First-principles data

| Compound | Symmetry | System | observed | Method | Remark | γ_surf [J m-2] |
|---|---|---|---|---|---|---|
| ZrTi2N3 | Immm | (010) surface, 8.8 Å film | - | r²SCAN | - | 1.50 |
| CoNiSi4 | Pmmn | (100) surface, 5.7 Å film | - | PET-OMat-S (machine-learned potential) | - | 1.52 |
| Hg2SSe | P3m1 | (11-20) surface, 6.4 Å film | - | r²SCAN | - | 0.21 |
| C14 HfAl2 | P63/mmc | (10-10) surface, 13.5 Å film | - | PET-MAD-S 1.6 (machine-learned potential) | - | 1.88 |
| α-Al2O3 | R-3c | (10-11) surface, 9.9 Å film | Al2O3 (R-3c): mean surface energy 1 J/m² (from equilibrium with liquid nickel, sessile drop) | GGA-PBE | - | 2.04 |
| NiAs-type NiBi(10-10) surface | - | 14.5-Å-thick slab | - | PBE+rVV10L | doubtful: it includes the strain energy of another functional's geometry | 0.91 |
| NiAs-type CrSb | P63/mmc | (11-20) surface, 4.0 Å film | - | GGA-PBEsol | doubtful: it includes the strain energy of another functional's geometry | 0.96 |
| ordered Sn0.25Ge0.75Te(0 1 0) surface | #8 | 8.4-Å-thick slab | - | PET-MAD-S 1.6 (machine-learned potential) | - | 0.25 |
| BaAl2Si2(0 1 0) surface | #62 | 4.3-Å-thick slab | - | MACE-MPA-0 (machine-learned potential) | - | 0.76 |
| CdSn2O3(1 0 0) surface | #12 | 9.1-Å-thick slab | - | vdW-DF-C09 | doubtful: it includes the strain energy of another functional's geometry | 0.73 |
| Mg2Si | Fm-3m | (111) surface, 18.3 Å film | - | GGA-PBEsol | - | 0.67 |
| HfMoN2(11-20) surface | #187 | 3.6-Å-thick slab | - | GGA-PBEsol | doubtful: it includes the strain energy of another functional's geometry | 1.70 |
| tiemannite (HgSe) | - | (1 1 0)-oriented surface, 4.3-Å-thick slab | - | r2SCAN+rVV10 | doubtful: it includes the strain energy of another functional's geometry | 0.25 |
| CsI(0 0 1) surface | #225 | 15.3-Å-thick slab | - | r²SCAN | doubtful: it includes the strain energy of another functional's geometry | 0.08 |
| ordered PbS0.2Se0.8(1 0 0) surface | #71 | 6.5-Å-thick slab | - | GGA-PBE | - | 0.47 |
| HfWC(11-20) surface | #156 | 7.7-Å-thick slab | - | PW91 | doubtful: it includes the strain energy of another functional's geometry | 3.04 |
| FeCo3(1 1 1) surface | #221 | 6.0-Å-thick slab | - | PET-OMat-S (machine-learned potential) | - | 2.17 |
| AuAg(11-20) surface | #187 | 8.6-Å-thick slab | - | EAM (force field) | - | 1.12 |
| LaPd2Sb2(1 0 0) surface | #129 | 9.2-Å-thick slab | - | PET-OMat-S (machine-learned potential) | - | 0.68 |
| cubic BAs(1 1 0) surface | - | 6.7-Å-thick slab | - | GGA-PBE | doubtful: it includes the strain energy of another functional's geometry | 1.46 |
| TaRuCoAl(1 1 0) surface | #99 | 4.4-Å-thick slab | - | GGA-PBE | - | 1.98 |
| Ge2N2O(0 1 0) surface | #36 | 5.8-Å-thick slab | - | PET-OMat-S (machine-learned potential) | - | 1.46 |
| zinc-blende MgO(1 1 0) surface | - | 4.9-Å-thick slab | MgO (Fm-3m): mean surface energy 1.2 J/m² (approximate) | GGA-PBEsol | doubtful: it includes the strain energy of another functional's geometry | 1.41 |
| ordered Sn0.5Si0.5C(10-10) surface | #186 | 11.6-Å-thick slab | - | MACE-MPA-0+D3(BJ) (machine-learned potential) | - | 1.33 |